{"formula": "rutile SnO2", "sg": "P42/mnm, #136", "case": "Zn–Ga complex (Zn_{Sn}–Ga_{Sn}), charge -2, spin 1/2, about Cs symmetry, nucleus: Sn with 6 O at 2.01 to 2.09 Å, 4.74 Å from the atom with the most spin", "xc": "PBEsol on HSE06 geometries", "Voronoi spin population of the atom [electrons]": -0.001}
{"formula": "gaseous NbO(NH2)", "case": "name: amidooxoniobium", "xc": "binary-encounter-Bethe (BEB) theory on G0W0 levels//ωB97X-D3(BJ)", "remark": "not checked against measurements", "electron collisional ionisation rate coefficient in a Maxwellian plasma with kT_e = 2 eV [m³/s]": 8.8e-16, "electron collisional ionisation rate coefficient in a Maxwellian plasma with kT_e = 3 eV [m³/s]": 4.7e-15, "electron collisional ionisation rate coefficient in a Maxwellian plasma with kT_e = 5 eV [m³/s]": 2.2e-14, "electron collisional ionisation rate coefficient in a Maxwellian plasma with kT_e = 10 eV [m³/s]": 8.7e-14}
{"formula": "HfZrO4", "sg": "Pc, #7", "case": "Sr–Sr complex (Sr_{Hf}–Sr_{Hf}), polar orthorhombic phase, Hf and Zr in alternate (001) planes, charge -1, spin 1/2, about C1 symmetry, nucleus: Sr with 8 O at 2.22 to 2.70 Å, part of the defect, 2.28 Å from the atom with the most spin", "xc": "r²SCAN on HSE06 geometries", "remark": "this charge is never the stable one", "Voronoi spin population of the atom [electrons]": 0.025}
{"formula": "adsorbate-free β-Si3N4(0001)", "case": "surface Si atom (bonded to 3 N, and to C of the adsorbate; 0.1 Å below the adsorbate-free surface's top heavy atom) beside reacted C2H6 (split into C2H5 (on Si) and H (on N)), adsorbed at a surface density of 0.67 × 10¹⁴ per cm²", "xc": "HSE06 ΔSCF on r²SCAN+rVV10 geometries", "remark": "its lab check passed, but had no case like this; the surface is metastable, as it has a lower form; other products may be lower", "Si 2p3/2 core ionization energy (relative to the vacuum level of the surface with no adsorbate, calibrated using one experimental peak) [eV]": 105.92, "E_B(Si 2p3/2) − E_B(substrate Si 2p3/2) [eV]": -0.89}
{"formula": "a-In-Zn-O (cation ratio In:Zn = 2:1)", "case": "In atom (bonded to 6 O; 3.00 Å from the defect) at an O vacancy holding two H (charge 0; as two H on metals; the missing O was bonded to 4 In; nearest metals In at 1.9 Å, In at 2.1 Å, In at 2.4 Å, In at 2.6 Å and In at 3.4 Å)", "xc": "HSE06 on r²SCAN geometries", "remark": "such values missed their lab check, which had only other elements; a learned potential made the glass", "C_Q (e²qQ/h) of ¹¹⁵In [MHz]": 159}
{"formula": "zinc blende AlN with In on 8.33% of the cation sites and Lu on 8.33% of the cation sites", "case": "stress-free, one quasi-random Al40In4Lu4N48 cell", "xc": "r²SCAN+rVV10", "remark": "not checked against measurements", "cell parameter a [Å]": 4.475}
{"formula": "zinc blende Al0.75Sc0.25N with P on 4.17% of the anion sites", "case": "stress-free, one quasi-random Al36Sc12P2N46 cell", "xc": "r²SCAN+rVV10", "effective coordination number of P": 4.0, "average bond length l_av of P [Å]": 2.263}
{"formula": "amorphous indium gallium zinc oxide with an atomic ratio of In:Ga:Zn = 2:1:3", "case": "O atom (bonded to 1 In, 1 Ga and 2 Zn at 1.95 to 2.26 Å), defect-free quenched configuration #5", "xc": "r²SCAN with semicore states", "remark": "such values missed their lab check; a learned potential made the glass", "¹⁷O C_Q [MHz]": 2.40}
{"formula": "one scandium atom replacing a host atom 1.9 Å beneath the (0001) face of ferromagnetic cobalt", "xc": "RPBE on rescaled rev-vdW-DF2 geometries", "remark": "the same calculation in rev-vdW-DF2 missed its lab check on pure metals", "ΔE for host + Sc(s) → host with Sc replacing one Co + Co(s, ferromagnetic) [eV]": 0.19, "segregation energy ΔE_seg referenced to a like site 4.0 Å beneath the surface (negative values favour this site) [eV]": -0.05}
{"formula": "PtAl2", "sg": "Fm-3m, #225", "case": "fluorite structure, [100] tension superimposed on a constant hydrostatic tension of 2 GPa, other stress components relaxed, stress and strain relative to the hydrostatic state", "xc": "r2SCAN meta-GGA", "remark": "past the first instability in r2SCAN", "ΔH at tensile strain ε = 25% [meV atom⁻¹]": 244.0, "ΔH at tensile strain ε = 27.5% [meV atom⁻¹]": 294.1, "ΔH at tensile strain ε = 30% [meV atom⁻¹]": 348.5, "ΔH at tensile strain ε = 32.5% [meV atom⁻¹]": 407.3, "ΔH at tensile strain ε = 35% [meV atom⁻¹]": 470.7, "ΔH at tensile strain ε = 37.5% [meV atom⁻¹]": 538.0}
{"formula": "a-Ga-Sn-Zn-O with an Ga:Sn:Zn atomic ratio of 1:2:4", "xc": "DD-PBE0", "remark": "a learned potential made the glass; larger cells give narrower gaps", "theoretical E_g including tail states [eV]": 3.38}
{"formula": "acetylacetone (enol) adsorbed on amorphous Ta2O5 with 4.7 OH per nm²", "case": "molecular adsorption, coverage 0.79 nm⁻²", "xc": "RPBE-D3//r²SCAN+rVV10", "remark": "not checked against measurements; one small patch, and a learned potential made the glass; the surface is metastable, as it has a lower form", "E_ad (negative values indicate attraction to the surface) [eV]": -1.25}
{"formula": "a shorted capacitor of wurtzite AlN (0001) between Pt(111) electrodes", "case": "8 cation planes thick, fcc Pt strained to fit the film, single domain, with 1/3 O added for each outermost cation at its top interface, polarized toward the top interface", "xc": "PBEsol with a finer k-mesh on r²SCAN+rVV10 geometries", "remark": "the same calculation in HSE06 missed its lab check; an electrode reconstructed; an interface reacted", "electron barrier height for polarization directed away from the interface [eV]": 2.94, "Φ_n (P pointing toward the interface) [eV]": 1.74, "φ_Bp at the interface where P points from the electrode into the film [eV]": 1.24, "hole barrier Φ_h at the interface with positive bound polarization charge [eV]": 2.44}
{"formula": "am-Al2O3 with 7.2 F per nm² of surface", "case": "ligand transfer F* + HCOOH → HCOO* + HF, which hands HCOO to a top Al atom (originally bonded to 2 O and 2 F), surface unit cell of 1.11 nm²", "xc": "RPBE//r²SCAN+rVV10", "remark": "not checked against measurements; one patch of a glass that a learned potential made; the ligand ends on another atom; the surface is metastable, as it has a lower form", "reaction energy from the most stable bound state found to the separated products [eV]": 1.15}
{"formula": "cubic GaP", "case": "Te–N complex (Te_{P}–N_{P}), charge +1, Cs symmetry, local vibrational mode: the highest of 3, mainly a stretch of Ga-N", "xc": "r2SCAN meta-GGA", "ω_harm [cm^-1]": 517, "harmonic frequency calculated in the 64-atom host supercell with one k-point [cm^-1]": 513, "harmonic vibrational frequency with the defect's ¹⁴N replaced by ¹⁵N [cm^-1]": 501}
{"formula": "gaseous GeMe2(iPr)", "case": "name: isopropyldimethylgermanium", "xc": "G0W0@ωB97X-D3(BJ)//ωB97X-D3(BJ)", "remark": "not checked against measurements", "ionization energy of occupied level 13, counted from the highest, degenerate levels grouped [eV]": 16.0, "ionization energy of occupied level 14, counted from the highest, degenerate levels grouped [eV]": 16.3, "ionization energy of occupied level 15, counted from the highest, degenerate levels grouped [eV]": 19.2, "ionization energy of occupied level 16, counted from the highest, degenerate levels grouped [eV]": 22.1, "ionization energy of occupied level 17, counted from the highest, degenerate levels grouped [eV]": 22.5, "ionization energy of occupied level 18, counted from the highest, degenerate levels grouped [eV]": 24.7}